First-principles data

Formula, Symmetry, System, Theory, Remark, Result
a-SiO2 slab with 4.1 surface OH per nm², -, "reaction O-H* + Mo(NtBu)2(NMe2)2 → O-Mo(NtBu)2(NMe2)* + HNMe2 (Mo(NtBu)2(NMe2)2 = bis(tert-butylimido)bis(dimethylamido)molybdenum) at a full inhibitor layer of bis(dimethylamino)dimethylsilane (bound by SiMe2(NMe2)2 + H* → SiC4H12N* + C2H7N; 2.1 per nm²), less one molecule per cell,, in-plane cell area 1.45 nm²", rev-vdW-DF2//r2SCAN+rVV10, not checked against measurements; one patch of a glass that a learned potential made; the reference layer relaxed to a lower form; the slab has a lower form, energy change of reaction from isolated reactants to adsorbed products -0.99 eV; energy of the separated products relative to the separated reactants -0.57 eV
interstitial O2 molecule in amorphous In-Ga-Zn oxide (In:Ga:Zn = 3:1:1), -, "site: beside a void, form at q = 0: triplet O2, metal bonds: none on either O", HISS, "a learned potential made the glass; not checked against measurements, and a related check on crystals missed; one site in one model", (0/2−) CTL below the CBM 0.37 eV; (0/−) CTL below the CBM 0.44 eV; (−/2−) CTL below the CBM 0.29 eV
C2H4 adsorbed on bare Pt(111), -, "coverage 0.94 per nm², intact", r2SCAN+rVV10, -, "slab deformation energy 0.16 eV; molecular deformation energy on adsorption 1.52 eV; adsorbate-slab interaction energy, excluding deformation energies -3.40 eV; nonlocal dispersion contribution to the adsorption energy -0.29 eV; ZPE change on adsorption 0.07 eV; largest harmonic wavenumber of the adsorbed species 3129 cm⁻¹"
cyclo[C(CH2CH3)(O)CHCHCHCH]* → CH3CH2C(O)CHCHCHCH* on Rh(111), -, -, rev-vdW-DF2, this method missed its lab check, barrier height from the adsorbed reactant to the transition state 0.63 eV
amorphous In-Ga-Zn-O (In:Ga:Zn = 5:1:6), -, "Zn atom (bonded to 4 O; 3.70 Å from the defect) at an O vacancy holding one H (charge +1; as H on metal; the missing O was bonded to 4 In; nearest metals In at 1.9 Å, In at 2.3 Å, In at 2.3 Å, In at 2.4 Å and In at 3.8 Å)", r2SCAN, such values missed their lab check; a learned potential made the glass, ⁶⁷Zn quadrupolar coupling constant C_Q 16.5 MHz; quadrupolar asymmetry 0.73
"amorphous Ta2O5 with 4.7 OH per nm², carrying the product of Mo(CO)6 → Mo(CO)5* + CO", -, "reaction Mo(CO)5* + H2 → Mo(CO)5(H2) (which leaves the surface), 1.27 nm² cell, gas at 10 Pa", transition-state theory on rev-vdW-DF2//r2SCAN+rVV10, not checked against measurements; one patch of a glass that a learned potential made; the slab has a lower form, "E_a(from adsorbed state, 250 °C) in the Arrhenius rate law 0.71 eV; log10 of the rate constant from the adsorbed state in s⁻¹ at 250 °C 5.9; log10(k_rev/s⁻¹) at 250 °C 9.9; log10 of the reactive sticking probability at 250 °C -6.7"
interstitial O in the subsurface of Al/Sc-terminated Al3Sc(111), -, "O adlayer at 4.6 at./nm² (4 at./cell), most weakly held atom buried at its energetically preferred site 2.15–4.3 Å down, rest of the layer still on the surface", BEEF-vdW on rescaled rev-vdW-DF2 geometries, the same calculation in rev-vdW-DF2 missed its lab check on pure metals, ΔE relative to on-surface O 1.64 eV
gas-phase protolysis Al(CH3CH(CH3)O)(CH3)2 + HCl → Al(CH3CH(CH3)O)(CH3)Cl + CH4, -, -, r2SCAN-D4//ωB97X-D3(BJ), -, enthalpy of reaction at 298 K -171.8 kJ mol⁻¹
InGaZnO4, P2/m, "Cr on Ga's site, Ga and Zn ordered in rows, charge +1, spin 1, about Cs symmetry, nucleus: Ga with 4 O at 1.87 to 1.88 Å, 3.18 Å from the atom with the most spin", r2SCAN on HSE06 geometries, -, ⁶⁹Ga quadrupole coupling constant 9.06 MHz; Voronoi spin population of the atom 0.006 electrons
t-phase (P42/nmc) Hf0.5Zr0.5O2 with Al and Sc dopants on 3.12% and 3.12% of the cation sites and compensating vacancies on 1.56% of the O sublattice, -, "relaxed lattice parameters and positions (zero stress), one Hf15Zr15AlScO63 SQS, no configurational averaging", HSE06, "not checked against measurements; the tetragonal cell is distorted, and is tetragonal only on average", average high-frequency dielectric constant ε_∞ 4.50
the reaction CH2C* → CHC* + H* on Cu(111), -, -, rev-vdW-DF2, -, "d_TS(C-H), breaking bond 1.50 angstrom; imaginary frequency of the transition state (magnitude, rigid slab) 1061 cm⁻¹; net Bader charge on the adsorbate in the activated complex -0.67 e; zero-point vibrational energy correction to the forward reaction barrier -0.17 eV"
amorphous In-Ga-Zn-O (In:Ga:Zn = 1:1:4), -, "Zn atom (bonded to 4 O at 1.92 to 2.08 Å), quenched structure 4, no defects", r2SCAN, such values missed their lab check; a learned potential made the glass, ⁶⁷Zn quadrupolar coupling constant C_Q 20.8 MHz; quadrupolar asymmetry 0.80
adsorbate-free W(110), -, "I atom (bonded to Hf, and to W of the surface; one of 2 alike) of intact adsorbed HfI4, at a coverage of 0.88/nm²", r2SCAN on r2SCAN+rVV10 geometries, "partly dissociated, with a bond stretched by over 18%", "net Bader charge of the iodine atom in the ground state -0.53 e; QTAIM charge of I in the presence of the core hole, including the hole's charge -0.07 e; number of electrons gained by the adsorbate on core-hole formation from Bader analysis, which overestimates the charge transfer 0.74"
the gas-phase dissociative electron attachment e⁻ + ZnF2 → ZnF + F⁻, -, -, r2SCAN-D4//ωB97X-D3(BJ), not checked against measurements, thermodynamic threshold (T = 0 K) 1.79 eV
gaseous P4, -, name: tetraphosphorus, ωB97X-D3(BJ), -, ZPE 0.189 eV
gas-phase dissociative electron attachment e⁻ + RhMeCl2 → RhCl2⁻ + CH3, -, -, B2GP-PLYP-D3(BJ)//ωB97X-D3(BJ), not checked against measurements; a ground state's spin is unsure, thermodynamic threshold (T = 0 K) -1.44 eV
monoclinic hafnium(IV) oxide, "P2_1/c, monoclinic", "As_{O} center, charge 0, spin 1/2, on the O site with 3 Hf at a mean 2.08 Å, about C1 symmetry, nucleus: Hf with 6 O at 2.06 to 2.28 Å and 1 As at 2.50 Å, 2.5 Å from the atom with the most spin", DD-PBE0 on HSE06 geometries, this charge is never the stable one, Voronoi spin population of the atom 0.069 electrons
"isolated Ru adatom at the A-type step (square microfacet) of Ru(0001), with every third edge site occupied by Zn", -, -, PBEsol, "the adatom is metastable, as it's lower once it enters or rearranges the surface; the added element's arrangement is assumed", distance to the nearest Ru atom at the step's foot 2.45 angstrom; Bader net atomic charge at the bottom of the step -0.04 e; absolute Hirshfeld spin magnetic moment at the base of the step 0.00 μB
cobalt disilicide, "Fm-3m, cubic", "cleavage fracture on (311) planes, fluorite structure, cleaved between atomic planes 0.40 Å apart, one face Co-terminated and the other Si-terminated", RPBE on rescaled r2SCAN geometries, not checked against measurements; may be of another magnetic state, "relaxed work of separation W_sep in the 1×1 surface cell (both surfaces combined) 3.54 J m-2; rigid W_sep (both faces together, unrelaxed) 3.90 J m-2; ideal cleavage strength (rigid separation, estimated at the opening where the r2SCAN stress peaks) 26.2 GPa"
phosphosilicate glass with one P to eight Si (modelled as Si32P4O74), -, "reaction Si-O + HCl → Si-Cl + H-O of one molecule with one Si-O bond, lowest found in a search over such bonds", r2SCAN on r2SCAN+rVV10 geometries, the same calculation in r2SCAN+rVV10 missed its lab check on reaction energies; the glass is a bond-switching model, product-state energy with the free molecule plus empty glass as the zero of energy (negative = more stable) -0.02 eV
model structure 3 for the SiO2-on-Si(001) system, -, Si atom (bonded to 4 Si at 2.34 to 2.37 Å; 3.9 Å from the defect's centre; 8.8 Å into the Si from the interface) at a Si vacancy (charge 0; 8.8 Å into the Si from the interface) in a stack, r2SCAN ΔSCF on HSE06 geometries, atoms' shifts narrowly missed their lab check; one small model of the interface; the frozen core made Si's shifts 12% too large in test molecules, XPS binding-energy shift of Si 2p from the same atom's defect-free value -0.11 eV
MoS2/WS2/WS2 trilayer with AbA BaB AbA stacking (bottom to top), -, "stacking written from the bottom layer up, anion sites capitalized, lattice mismatch fully accommodated by strain", rev-vdW-DF2, not checked against measurements, interplanar spacing across the van der Waals gap between layers 1 and 2 from the bottom 3.052 angstrom; interplanar spacing across the van der Waals gap between layers 2 and 3 from the bottom 3.056 angstrom
"Si at the Rh/β-Si3N4 coincidence phase boundary, (111) plane of Rh against (0001) plane of β-Si3N4", -, "areal solute density 1/1.56 nm⁻², commensurate 25:3 surface cells, θ = 30°, ε(Si3N4) = 2%, 2%", PBEsol, "not checked against measurements; an idealized interface, with no sites tried inside the Si3N4", "E_seg at the most favorable segregation site, relative to a substitutional site in bulk Rh (negative if bound) -0.86 eV"
complex of SiHBr3 with Al(CH3)2Br formed when SiBr4 and AlH(CH3)2 exchange ligands in the gas phase, -, singlet spin state, ωB97M-V//ωB97X-D3(BJ), not checked against measurements, "enthalpy minus the summed enthalpies of the isolated reactants, all at 298 K -119.4 kJ mol⁻¹"
the Σ3 (111)[1-10] symmetric tilt grain boundary in bcc Mo, -, "pulled along its normal at 0 K with the lateral lattice held, 30-site bicrystal 4.5 Å across at its narrowest with boundaries 14 Å apart, 520 eV cutoff, strain counted from the clean bicrystal's length, tension positive", r2SCAN, -, axial stress at an applied strain of 0% -0.2 GPa; axial stress at an applied strain of 3% 8.6 GPa; axial stress at an applied strain of 6% 16.3 GPa; axial stress at an applied strain of 9% 22.5 GPa; axial stress at an applied strain of 12% 27.7 GPa; axial stress at an applied strain of 15% 31.8 GPa
β-Ga2O3 (C2/m) with S on 5.56% of the O sites (3.2×10²¹ cm⁻³), -, "periodic array of neutral dopants, site beside 3 Ga (1 of them tetrahedral), at the undoped r2SCAN lattice, no spin-orbit coupling", LAK on r2SCAN geometries, not checked against measurements, doping-induced conduction band edge shift (aligned at the host cores) 0.280 eV; unfolded spectral weight of the conduction band minimum 93 %; S character of the CBM 2.6 %
bare Si(001)-2×1 surface, -, "reaction SiH4(g) → SiH3* + H* (dissociative adsorption; SiH3 goes to the Si atom and H to the Ga atom) at the two atoms of one dimer (bare Si and bare Ga), in-plane supercell area 2.36 nm²", r2SCAN+rVV10, -, "R(Si-Si) in the transition-state geometry, new bond 2.70 angstrom; d(H–Ga) at the TS (bond formed) 1.65 angstrom; transition-state interatomic distance of the Si–H bond broken in the reaction 1.77 angstrom; ν_i(TS), lower bound 259 cm⁻¹"
"bare NiSi(010), in the setting Pnma, whose b is the shortest axis", -, "N atom (bonded to 2 C and Si, and to Si of the surface) of intact adsorbed SiMe3(NMe2), coverage 0.89 per nm²", r2SCAN on r2SCAN+rVV10 geometries, "the thin slab distorts; the surface is metastable, as it has a lower form", "net Bader charge of the nitrogen atom in the ground state -1.58 e; QTAIM charge of N in the presence of the core hole, including the hole's charge -1.37 e; number of electrons gained by the adsorbate on core-hole formation from Bader analysis, which overestimates the charge transfer 0.36"
an isolated pair of neutral Fe and Ga atoms, -, "lowest electronic state found, relative to the separate atoms", scalar-relativistic Hartree-Fock, not checked against measurements, interatomic potential at 1.2 Å 42.18 eV; interatomic potential at 1.3 Å 27.92 eV; interatomic potential at 1.4 Å 18.77 eV; interatomic potential at 1.5 Å 12.92 eV; interatomic potential at 1.6 Å 8.864 eV; interatomic potential at 1.8 Å 4.353 eV
removal of one hydrogen atom from an isolated SiH2(OH) molecule to leave SiH(OH), -, -, B2GP-PLYP-D3(BJ)//ωB97X-D3(BJ), not checked against measurements, dissociation energy at 0 K 2.37 eV
amorphous Al2O3 with 7.2 OH per nm², -, "surface O atom (bonded to H and Al, and to Ta of the adsorbate; 0.6 Å below the adsorbate-free surface's top heavy atom) beside reacted Ta(NMe2)5 (turned into C10H31N5Ta (with H from the slab, on O)), coverage 0.45 per nm²", r2SCAN ΔSCF on r2SCAN+rVV10 geometries, "its lab check passed, but had no case like this; one small patch, and a learned potential made the glass; the surface is metastable, as it has a lower form; other products may be lower", "O 1s core ionization energy (relative to the vacuum level of the surface with no adsorbate, calibrated using one experimental peak) 536.82 eV; binding energy offset of the oxygen 1s photoemission peak from the substrate's own peak 0.78 eV; initial-state term of ΔE_B(O 1s) relative to the substrate line 0.62 eV; O 1s final-state shift vs. the substrate line 0.16 eV"
F_O defect in a-In-Ga-O (In/Ga = 1/5), -, "on a threefold O site with Ga neighbors at 1.85, 1.87 and 1.95 Å in the pristine host, Fermi energy at the conduction band edge, with respect to ½F2 and ½O2", HSE06, "a learned potential made the glass; not checked against measurements; one site in one model; may include the glass's own relaxation; the ion has left its site, so it's more like an interstitial near a neutral vacancy", E_f (q = -1) 0.46 eV